Computed values

formula  symmetry  functional  electron effective mass m* [m0]
Au1 Ca1 Se1 Te2 Y1  No. 63  r2SCAN+rVV10  0.44